Calculated properties

Compound	Symmetry	Method	Result
tetragonal Ga2Rh3Mg	P4/mmm	r2SCAN	imaginary part of the interband dielectric function at 3 eV 12; imaginary part of the interband dielectric function at 5 eV 5.1
orthorhombic PdNiLaCa	Amm2	r2SCAN	L* 78; a* value -2; yellowness (b*) 2; C*ab 2
orthorhombic VLiNa4I8	Cmmm	r2SCAN+U+rVV10	average Bader charge of Na 0.86 e; average Bader charge of Li 0.92 e; average Bader charge of V 1.46 e; average Bader charge of I -0.73 e
monoclinic Au6PdSc	C2/m	r2SCAN	Re(ε) at 633 nm -1.3; ε″(633 nm) 15
monoclinic Al2Ga4Sr3	C2/m	r2SCAN	formation enthalpy -0.5 eV atom⁻¹
rhombohedral TiZrPb2O6	R3	r2SCAN	E above hull 32 meV/atom; cohesive energy (E_coh) 5.92 eV atom⁻¹; mass density 7.93 g/cm³; ΔEf with SOC -2.549 eV atom⁻¹
monoclinic Cr3TlO8	C2/m	r2SCAN+U	formation enthalpy -1.8 eV atom⁻¹
orthorhombic Pd2Ca3Ge2	Pbcm	r2SCAN	product of resistivity and electron mean free path along the least favourable axis 114 ×10⁻¹⁶ Ω m²
hexagonal Sn2In3RuSc3	P-62m	r2SCAN	L* 77; a* value -2; yellowness (b*) -3; C*ab 3
triclinic C8H10BLiO10	P-1	r2SCAN+rVV10	O 2p PDOS per atom integrated over occupied states 4.6; VBM-referenced center of mass of the occupied O 2p partial DOS -4.05 eV
Ac5Pu2S12	C2/m	r2SCAN+rVV10	Js 0.021 T
orthorhombic PdTlCsBr4	Pmmm	r2SCAN+rVV10	principal EFG component Vzz at the Cs site 2.96 ×10²¹ V/m²; quadrupole asymmetry parameter for cesium 0.91; magnitude of the Cs quadrupole coupling constant 0.245 MHz; highest Cs NQR frequency 0.048 MHz; principal EFG component Vzz at the Tl site -4.39 ×10²¹ V/m²; quadrupole asymmetry parameter for thallium 0.44